Simulation summary

Calculations on Sc2In2Al3N7 in #160 (-3% biaxial strain in the (0001) plane, other dimensions held) with CHGNet 0.3.0 (machine-learned potential) yield an energy relative to the unstrained structure of 28.15 meV per atom and an average of the two in-plane principal stresses (tension taken as positive) of -15.42 GPa.